Calculated properties

According to PBE, InNaSe₂ (R3̄m, No. 166) has an E_form of -0.80 eV/atom.
At the r²SCAN+rVV10 level, AuCsClF₂ (C2/m, No. 12) shows an E_form of -1.72 eV/atom.
At the r2SCAN level, Ni₄Y₄Si₇ (Cmcm, No. 63) shows an E_form of -0.86 eV/atom.
According to r2SCAN, Pt₃Sr₂O₈ (C2/m, No. 12) has an E_form of -1.45 eV/atom.
According to PBE, V₄Al₂O₁₃ (C2/m, No. 12) has an E_form of -2.50 eV/atom.
At the r2SCAN level, VIrO₄ (P2/c, No. 13) shows an E_form of -1.74 eV/atom.
At the r²SCANh level, lanthanum tungsten nitride (R3c, No. 161) shows an E_form of -1.21 eV/atom.
At the r2SCAN level, Ag₆NaO₈ (Fm3̄m, No. 225) shows an E_form of -0.28 eV/atom.
According to r2SCAN, AuRb₄F₅ (R3̄m, No. 166) has an E_form of -2.45 eV/atom.
At the r2SCAN level, Pd₂Rb₅Cl₉ (C2/m, No. 12) shows an E_form of -1.67 eV/atom.
According to r2SCAN, KSnF3 (Pnma) (no spin) has an E_form of -2.55 eV/atom.
According to HSE06, SrAlPbH (P3m1) has an E_form of -0.42 eV/atom.
According to HSEsol, indium(I) chloride (Pm3̄m, No. 221) has an E_form of -0.78 eV/atom. In experiments on InCl (P213), the formation enthalpy is -186.2 kJ/mol (298.15 K).
At the r²SCAN+U level, MnCoLaBaO₆ (P1̄, No. 2) shows an E_form of -2.54 eV/atom.
At the r2SCAN level, potassium digermanate (R3, No. 146) shows an E_form of -1.89 eV/atom.
According to PBE, Cu2Sb-type ZnMnSb has an E_form of -0.01 eV/atom.